Calculated properties

We ran r2SCAN meta-GGA on barium titanium oxide (BaTiO₃) (space group R3m) and found that its low-frequency dielectric constant is 5.7. Experimentally, BaTiO3 (P4mm) has a static permittivity of 1200 (at 1 MHz). When MgPbAgF₇ (space group Pnma) is calculated with r2SCAN meta-GGA, the low-frequency dielectric constant is 6.7.